Within r2SCAN meta-GGA, Ca3NbO6 (P21/c) is found to have a ⟨V_Bader⟩(Ca) of 11.7 Å³, a ⟨V_Bader⟩(Nb) of 8.8 Å³ and a ⟨V_Bader⟩(O) of 14.8 Å³.
Within r²SCAN+U+rVV10, (NH4)2Ni(SO4)2·6H2O (P21/c) is found to have a ⟨V_Bader⟩(N) of 15.8 Å³, a ⟨V_Bader⟩(H) of 2.0 Å³, a ⟨V_Bader⟩(Ni) of 8.9 Å³, a ⟨V_Bader⟩(S) of 3.6 Å³ and a ⟨V_Bader⟩(O) of 16.8 Å³.
Within r2SCAN meta-GGA, Ga1 Ru4 Ti3 (R-3m) is found to have a ⟨V_Bader⟩(Ti) of 9.0 Å³, a ⟨V_Bader⟩(Ru) of 18.5 Å³ and a ⟨V_Bader⟩(Ga) of 12.2 Å³.
C20H20Br4O8 (P-1) was studied in r²SCAN+rVV10, where its ⟨V_Bader⟩(C) equals 8.5 Å³, its ⟨V_Bader⟩(H) equals 5.9 Å³, its ⟨V_Bader⟩(O) equals 15.8 Å³ and its ⟨V_Bader⟩(Br) equals 36.9 Å³.
Cs1 Se5 Si1 Ta1 (P-1) was studied in r²SCAN+rVV10, where its ⟨V_Bader⟩(Cs) equals 36.9 Å³, its ⟨V_Bader⟩(Ta) equals 13.6 Å³, its ⟨V_Bader⟩(Si) equals 8.2 Å³ and its ⟨V_Bader⟩(Se) equals 33.8 Å³.
Within r²SCAN+rVV10, K4Np3PuS8 (R-3m) is found to have a ⟨V_Bader⟩(K) of 21.0 Å³, a ⟨V_Bader⟩(Np) of 21.2 Å³, a ⟨V_Bader⟩(Pu) of 21.0 Å³ and a ⟨V_Bader⟩(S) of 32.9 Å³.
Within r2SCAN meta-GGA, Mg6Pd5Bi (Immm) is found to have a ⟨V_Bader⟩(Mg) of 5.8 Å³, a ⟨V_Bader⟩(Pd) of 27.7 Å³ and a ⟨V_Bader⟩(Bi) of 32.9 Å³.
Bi1 Ca1 Cl6 In1 (P-31c) was studied in r²SCAN+rVV10, where its ⟨V_Bader⟩(Ca) equals 13.2 Å³, its ⟨V_Bader⟩(Bi) equals 20.4 Å³, its ⟨V_Bader⟩(In) equals 31.4 Å³ and its ⟨V_Bader⟩(Cl) equals 35.3 Å³.
Ag1 S7 Sn1 Y3 (P6_3) was studied in r2SCAN meta-GGA, where its ⟨V_Bader⟩(Ag) equals 17.5 Å³, its ⟨V_Bader⟩(Y) equals 14.9 Å³, its ⟨V_Bader⟩(Sn) equals 16.0 Å³ and its ⟨V_Bader⟩(S) equals 25.9 Å³.
Within r2SCAN meta-GGA, Sn2 Sr1 Zn1 (P2_1/m) is found to have a ⟨V_Bader⟩(Sr) of 21.2 Å³, a ⟨V_Bader⟩(Zn) of 20.2 Å³ and a ⟨V_Bader⟩(Sn) of 34.0 Å³.
Al1 Cl5 N1 P1 (P-1) was studied in r²SCAN+rVV10, where its ⟨V_Bader⟩(Al) equals 4.2 Å³, its ⟨V_Bader⟩(P) equals 5.3 Å³, its ⟨V_Bader⟩(N) equals 19.6 Å³ and its ⟨V_Bader⟩(Cl) equals 34.2 Å³.
Within r²SCAN+rVV10, Ce4 Pb1 S8 (C2/m) is found to have a ⟨V_Bader⟩(Pb) of 25.2 Å³, a ⟨V_Bader⟩(Ce) of 19.9 Å³ and a ⟨V_Bader⟩(S) of 34.8 Å³.
F6 In1 K1 Mn1 (P-31c) was studied in r²SCAN+U, where its ⟨V_Bader⟩(K) equals 20.9 Å³, its ⟨V_Bader⟩(Mn) equals 10.3 Å³, its ⟨V_Bader⟩(In) equals 11.4 Å³ and its ⟨V_Bader⟩(F) equals 17.5 Å³.
TlBr5 (Cm) was studied in r²SCAN+rVV10, where its ⟨V_Bader⟩(Tl) equals 31.4 Å³ and its ⟨V_Bader⟩(Br) equals 33.9 Å³.
Br6 La1 Na2 Tl1 (R3) was studied in r²SCAN+rVV10, where its ⟨V_Bader⟩(Na) equals 9.6 Å³, its ⟨V_Bader⟩(Tl) equals 33.4 Å³, its ⟨V_Bader⟩(La) equals 22.3 Å³ and its ⟨V_Bader⟩(Br) equals 42.6 Å³.
Within r2SCAN meta-GGA, Mo2 Ta3 W1 (P4/mmm) is found to have a ⟨V_Bader⟩(Ta) of 15.2 Å³, a ⟨V_Bader⟩(W) of 19.0 Å³ and a ⟨V_Bader⟩(Mo) of 17.7 Å³.
SrCoRhGe2 (I-4m2) was studied in r2SCAN meta-GGA, where its ⟨V_Bader⟩(Sr) equals 17.8 Å³, its ⟨V_Bader⟩(Co) equals 14.5 Å³, its ⟨V_Bader⟩(Rh) equals 19.9 Å³ and its ⟨V_Bader⟩(Ge) equals 19.8 Å³.
Bi1 Br1 Mn1 Se2 (Pnma) was studied in r²SCAN+rVV10, where its ⟨V_Bader⟩(Bi) equals 24.4 Å³, its ⟨V_Bader⟩(Mn) equals 12.5 Å³, its ⟨V_Bader⟩(Se) equals 29.2 Å³ and its ⟨V_Bader⟩(Br) equals 32.3 Å³.
Co4 Fe3 Mn1 (P4/mmm) was studied in r2SCAN meta-GGA, where its ⟨V_Bader⟩(Mn) equals 10.7 Å³, its ⟨V_Bader⟩(Fe) equals 11.0 Å³ and its ⟨V_Bader⟩(Co) equals 12.1 Å³.
TiPd8Zn2 (C2/m) was studied in r2SCAN meta-GGA, where its ⟨V_Bader⟩(Ti) equals 9.5 Å³, its ⟨V_Bader⟩(Pd) equals 16.1 Å³ and its ⟨V_Bader⟩(Zn) equals 11.4 Å³.
Br6 H1 Mo1 Tl1 (C2) was studied in r²SCAN+U+rVV10, where its ⟨V_Bader⟩(Tl) equals 26.3 Å³, its ⟨V_Bader⟩(Mo) equals 15.0 Å³, its ⟨V_Bader⟩(H) equals 3.5 Å³ and its ⟨V_Bader⟩(Br) equals 36.6 Å³.
Within r2SCAN meta-GGA, Ga1 Hf4 Ru5 (P4/mmm) is found to have a ⟨V_Bader⟩(Hf) of 12.6 Å³, a ⟨V_Bader⟩(Ru) of 19.8 Å³ and a ⟨V_Bader⟩(Ga) of 12.4 Å³.
Within r2SCAN meta-GGA, Ga3 Ni2 Sc3 (P-62m) is found to have a ⟨V_Bader⟩(Sc) of 10.9 Å³, a ⟨V_Bader⟩(Ni) of 18.1 Å³ and a ⟨V_Bader⟩(Ga) of 21.2 Å³.
Pt3 Te2 (C2/c) was studied in r2SCAN meta-GGA, where its ⟨V_Bader⟩(Pt) equals 19.2 Å³ and its ⟨V_Bader⟩(Te) equals 21.3 Å³.
Ti1 Zn3 (Pmmn) was studied in r2SCAN meta-GGA, where its ⟨V_Bader⟩(Ti) equals 11.7 Å³ and its ⟨V_Bader⟩(Zn) equals 15.8 Å³.
Within r2SCAN meta-GGA, RhIrPt2 (P4/nmm) is found to have a ⟨V_Bader⟩(Rh) of 13.1 Å³, a ⟨V_Bader⟩(Ir) of 14.4 Å³ and a ⟨V_Bader⟩(Pt) of 15.5 Å³.
As3 La6 S1 Se2 (C2/m) was studied in r²SCAN+rVV10, where its ⟨V_Bader⟩(La) equals 23.1 Å³, its ⟨V_Bader⟩(As) equals 34.6 Å³, its ⟨V_Bader⟩(Se) equals 33.4 Å³ and its ⟨V_Bader⟩(S) equals 30.6 Å³.
Within r²SCAN+rVV10, C8H6O2N2S4 (P-1) is found to have a ⟨V_Bader⟩(C) of 8.4 Å³, a ⟨V_Bader⟩(H) of 6.0 Å³, a ⟨V_Bader⟩(O) of 17.7 Å³, a ⟨V_Bader⟩(N) of 10.9 Å³ and a ⟨V_Bader⟩(S) of 26.1 Å³.
Al6 Ca3 Cu2 Ni1 (R-3m) was studied in r2SCAN meta-GGA, where its ⟨V_Bader⟩(Ca) equals 13.8 Å³, its ⟨V_Bader⟩(Ni) equals 23.0 Å³, its ⟨V_Bader⟩(Cu) equals 22.2 Å³ and its ⟨V_Bader⟩(Al) equals 18.1 Å³.
Within r2SCAN meta-GGA, Mg3PtCu2 (P-3m1) is found to have a ⟨V_Bader⟩(Mg) of 5.5 Å³, a ⟨V_Bader⟩(Pt) of 31.7 Å³ and a ⟨V_Bader⟩(Cu) of 21.7 Å³.
Bi1 Co5 Zr12 (Immm) was studied in r2SCAN meta-GGA, where its ⟨V_Bader⟩(Zr) equals 18.4 Å³, its ⟨V_Bader⟩(Co) equals 20.8 Å³ and its ⟨V_Bader⟩(Bi) equals 33.1 Å³.
SrMn(PO4)2 (C2/m) was studied in r²SCAN+U, where its ⟨V_Bader⟩(Sr) equals 17.5 Å³, its ⟨V_Bader⟩(Mn) equals 6.5 Å³, its ⟨V_Bader⟩(P) equals 2.8 Å³ and its ⟨V_Bader⟩(O) equals 14.6 Å³.